Calculated properties

The (111) surface plane of Ga$_{7}$Cu$_{8}$BiO$_{16}$ in P1 was studied in r2SCAN (remark: may be polar), where its surface energy equals 0.8 J/m².

Within r²SCAN+U, Lu24Cu23GeO72 in P-1 (remark: the magnetic order is undecided) is found to have a net moment of 0.0 μB per atom.

NaSbP$_{2}$O$_{8}$ in R-3 was studied in r²SCAN+rVV10, where its bulk modulus equals 31 GPa.

rock-salt tin monotelluride in Fm-3m was studied in r²SCAN+rVV10, where its density equals 6.46 g/cm³, its energy above competing phases equals -39 meV/atom, its cohesive energy equals 3.27 eV/atom and its states at Fermi level equals 0.00 per eV per atom. Experiment gives it a density of 6.48 g/cm³ and a cohesive energy of 568 kJ/mol (heats of formation).

Within r2SCAN, tantalum heminitride in P-3m1 is found to have a shear modulus of 119 GPa and a Young's modulus of 314 GPa. In experiments on Ta2N (P63/mmc), the Young's modulus is 350 GPa (as-sputtered, less dense than annealed film, on sapphire, nanoindentation).

Ba2Sb2O7 in P-1 was studied in r2SCAN, where its density equals 5.52 g/cm³, its energy above competing phases equals 139 meV/atom and its cohesive energy equals 4.76 eV/atom.

pyrite-type MgSe$_{2}$ in Pa-3 was studied in HSE06, where its computed band gap equals 2.6 eV.

ThK$_{4}$O$_{4}$ in P-42$_{1}$c was studied in r²SCAN+rVV10, where its energy of formation equals -2.2 eV per atom.